compound  symmetry  system  functional  remark  direct multiphonon capture cross-section at 300 K (hole capture at charge 0) [cm²]
diamond cubic Si  Fd-3m, No. 227  substitutional carbon impurity adjacent to interstitial nitrogen, net spin 0 μB at charge +1 and 1 μB at charge 0  HISS + one-dimensional multiphonon theory with HSE06 coupling  the carrier changes its orbital on the way; such values missed their lab check badly, and real capture can be far faster  3e-16